Computed values

1. ScCo₂CP [Cmcm]: r²SCAN E_f -0.64 eV/atom
2. La₄AgSnO (lanthanum silver tin oxide) [Cmcm]: r²SCAN ω_p 1.67 eV, root-mean-square Fermi velocity 2.59 ×10⁵ m/s, figure of merit ρ_0λ 47.3 ×10⁻¹⁶ Ω m², minimum unscreened plasma frequency 1.55 eV, Drude plasma energy (maximum over directions) 1.87 eV, resistivity–mean free path product along the best axis 37.4 ×10⁻¹⁶ Ω m²
3. Mn2HfSnO6 [R3]: r2SCAN+U nearest-neighbour bond length d(Sn–O) 2.04 angstrom, nearest-neighbour bond length d(Hf–O) 2.05 angstrom, nearest-neighbour bond length d(Mn–O) 2.11 angstrom
4. Tl₂SbCl₅ [C2]: r2SCAN+rVV10 V_zz at the Tl nucleus -2.86 ×10²¹ V/m², quadrupole asymmetry parameter for thallium 0.33, V_zz at the Sb nucleus -8.75 ×10²¹ V/m², quadrupole asymmetry parameter for antimony 0.23, modulus of the antimony nuclear quadrupole coupling e²Qq/h 115 MHz, highest pure quadrupole resonance frequency of antimony 34.1 MHz
5. LiGaCl₃ (lithium gallium chloride) [Pnma]: HSE06 calculated minimum direct band gap 5.16 eV, bandgap calculated with spin–orbit coupling (SOC) 5.07 eV
6. Li3VO4·8H2O [P1]: r2SCAN+rVV10 elastic tensor component C11 72.4 GPa, elastic tensor component C12 29.9 GPa, elastic tensor component C13 29.2 GPa, elastic tensor component C22 61.9 GPa, elastic tensor component C23 36.7 GPa, elastic tensor component C33 61.2 GPa
7. Sr₂MnN₂ (strontium manganese nitride) [C2/m]: r²SCAN Pugh ratio (K/G) 1.79, longitudinal sound velocity v_L 4.96 km/s, S-wave velocity V_S 2.80 km/s, average speed of sound 3.12 km/s, Debye temperature T_D 353 K, minimal lattice thermal conductivity (k_min) 0.85 W/m·K
8. C18H36B20Cu2 [P-1]: r2SCAN+rVV10 ΔE_hull 143 meV per atom, cohesive energy of the solid 4.75 eV/atom, density ρ 1.46 g/cm³
9. GeSiON2 [P21]: r²SCAN hole effective mass along the b axis 2.6 m0, m_h* along [101] 3.0 m0, m_h* along [10−1] 33 m0
10. cubic praseodymium sesquioxide: r²SCAN incompressibility 128 GPa
11. V-Ni-Rh-Pt compound VNiRhPt [I-4m2]: r²SCAN interband part of Im ε(ω) at a photon energy of 3 eV 22, interband part of Im ε(ω) at a photon energy of 5 eV 6.4
12. YScCSe [P-3m1]: r²SCAN ω_p 0.37 eV, root-mean-square Fermi velocity 2.36 ×10⁵ m/s, figure of merit ρ_0λ 907 ×10⁻¹⁶ Ω m², minimum unscreened plasma frequency 0.30 eV, Drude plasma energy (maximum over directions) 0.40 eV, resistivity–mean free path product along the best axis 798 ×10⁻¹⁶ Ω m²
13. Sc-Zn-In compound Sc₄Zn₃In [R-3m]: r²SCAN shear modulus G 44.6 GPa, modulus of elasticity in tension 113 GPa, Poisson coefficient 0.26, density ρ 5.23 g/cm³, modulus of hydrostatic compression 79.5 GPa, universal elastic anisotropy (A_U) 1.9
14. Zr-Ta-Fe compound Zr₂Ta₃Fe [P6₃/mmc]: r²SCAN nearest-neighbour bond length d(Ta–Fe) 2.62 angstrom, nearest-neighbour bond length d(Zr–Ta) 3.04 angstrom
15. MgRhSb [F-43m]: r²SCAN average net Bader charge per Mg atom 1.59 e, average net Bader charge per Rh atom -1.41 e, average net Bader charge per Sb atom -0.19 e
16. TiNb(PO₄)₃ (niobium titanium phosphate) [R3c]: r²SCAN shear modulus G 45.3 GPa, modulus of elasticity in tension 118 GPa, Poisson coefficient 0.30, density ρ 2.99 g/cm³, modulus of hydrostatic compression 74.0 GPa, universal elastic anisotropy (A_U) 2.3